Compound  Space group  Theory  Result
Sc4Ga3Sn  Pmm2  r2SCAN  Sc 3d PDOS at E_F (states/eV/Sc atom) 1.17; Ga 4s PDOS at E_F (states/eV/Ga atom) 0.012; Ga 4p PDOS at E_F (states/eV/Ga atom) 0.35; Sn 5s PDOS at E_F (states/eV/Sn atom) 0.009; Sn 5p PDOS at E_F (states/eV/Sn atom) 0.21
lanthanum cobalt oxide La₂Co₂O₅  No. 62  r2SCAN+U  formation energy from the elements -2.6 eV atom⁻¹
scandium protactinium molybdenum oxide ScPaMoO₆  No. 163  HSE06  theoretical VBM–CBM gap 1.3 eV
Zr-Ir-Al compound Zr₂Ir₃Al₉  No. 63  r2SCAN  Zr 4d orbital occupancy per atom 3.2; band center ε_4d − E_F of occupied Zr states -2.67 eV; Ir 5d orbital occupancy per atom 8.2; band center ε_5d − E_F of occupied Ir states -3.99 eV; Al 3p orbital occupancy per atom 2.2; band center ε_3p − E_F of occupied Al states -4.41 eV
tantalum cobalt phosphide Ta₂Co₁₂P₇  No. 174  r2SCAN  shortest Co–P bond length 2.12 Å; shortest Ta–P bond length 2.71 Å
Au-Zn-In compound Au₆ZnIn  No. 69  r2SCAN  shortest Au–Zn bond length 2.76 Å; d_NN(Au–Au) 2.81 Å; shortest Au–In bond length 2.87 Å
AgSbSe₂  No. 141  r2SCAN  mean Ag Bader volume 20.0 Å3; mean Sb Bader volume 22.2 Å3; mean Se Bader volume 26.4 Å3
neptunium tantalum nitride NpTa₂N₅  No. 63  r2SCAN  energy separation to the next valence band of the same spin 0.03 eV
TlAgBaCl6  P312  r2SCAN+rVV10 shifted to the HSE06 gap  static refractive index n(0) 1.83; ε_inf 3.36; refractive index at a wavelength of 589 nm 1.89; zero-frequency electronic birefringence Δn(0) 0.019; Δn at 589 nm 0.025; direct absorption onset at α = 1 μm⁻¹ 2.74 eV
Ni-Pt-Zn compound NiPt₁₅Zn₄  No. 123  r2SCAN  shortest Ni–Pt bond length 2.72 Å; d_NN(Pt–Pt) 2.72 Å; shortest Pt–Zn bond length 2.74 Å
CaScAlSiO₆  No. 14  r2SCAN  average QTAIM charge of Ca 1.63 e; average QTAIM charge of Sc 2.13 e; average QTAIM charge of Al 2.57 e; average QTAIM charge of Si 3.32 e; average QTAIM charge of O -1.61 e
barium phosphide Ba₃P₂  No. 164  r2SCAN+rVV10  electric field gradient V_zz at P 0.184 ×10²¹ V/m²; P quadrupolar asymmetry parameter η_Q 0.00
BaSrYWO6  P-1  r2SCAN+U  theoretical direct band gap 1.37 eV; theoretical band-gap energy (incl. SOC) 1.30 eV
Ba2GeTe4  Ama2  r2SCAN+rVV10  Ba 5p orbital occupancy per atom 6.0; occupied Ba 5p band center relative to the valence band maximum -12.93 eV; Ge 4s orbital occupancy per atom 1.4; occupied Ge 4s band center relative to the valence band maximum -8.82 eV; Ge 4p orbital occupancy per atom 2.5; Te 5s orbital occupancy per atom 1.8
Rb3KCd2H8  P-3m1  r2SCAN  theoretical VBM–CBM gap 4.2 eV
La-Ni-Cu-Al compound LaNiCu₂Al₄  No. 166  r2SCAN  ρ × λ (worst axis) 32.1 ×10⁻¹⁶ Ω m²
Hf4Ru3Ir  I4/mmm  r2SCAN  unscreened intraband plasma energy 4.45 eV; lowest unscreened intraband plasma energy over electric-field directions 3.92 eV; lowest bulk plasmon energy 13.46 eV; solar absorptance α_s (opaque) 47 %; luminous transmittance of a 10 nm thick film 27 %; width of the hyperbolic region 0.00 eV
lanthanum cobalt aluminum boride LaCo₂Al₂B  No. 123  r2SCAN  average QTAIM charge of La 1.30 e; average QTAIM charge of Co -1.27 e; average QTAIM charge of Al 0.88 e; average QTAIM charge of B -0.52 e
C₈H₁₈O₁₂U  No. 2  r2SCAN+rVV10  m_e* (DOS) 29 m₀; N_c at 300 K 4e+21 per cm³; splitting between the lowest and second-lowest conduction bands 0.04 eV; valence-band hole effective mass 24 m₀; effective hole mass for density of states calculations 20 m₀; N_v at 300 K 2.2e+21 per cm³
FeP4O11  P21/c  r2SCAN+U shifted to the HSE06 gap  static refractive index n(0) 1.58; ε_inf 2.50; refractive index at a wavelength of 589 nm 1.59; zero-frequency electronic birefringence Δn(0) 0.026; Δn at 589 nm 0.027; Abbe value 67
europium cadmium antimonide EuCd₂Sb₂  No. 164  r2SCAN+rVV10  absolute local spin moment on Eu including SOC 6.86 Bohr magnetons; net spin moment with SOC 6.94 μB per formula unit
V-Pt-Al compound V₁₂Pt₃Al  No. 47  r2SCAN  d_NN(V–V) 2.32 Å; shortest V–Pt bond length 2.65 Å; shortest V–Al bond length 2.66 Å
Yb2MgS4  Fd-3m  r2SCAN  energy separation to the next valence band of the same spin 0.05 eV
barium actinium silver selenide Ba₂AcAg₅Se₆  No. 12  r2SCAN+rVV10  electric field gradient V_zz at Ba -3.48 ×10²¹ V/m²; Ba quadrupolar asymmetry parameter η_Q 0.38; size of the Ba NMR quadrupolar coupling C_Q 19.9 MHz; highest NQR transition frequency for Ba 10.2 MHz; electric field gradient V_zz at Ac -6.07 ×10²¹ V/m²; Ac quadrupolar asymmetry parameter η_Q 0.77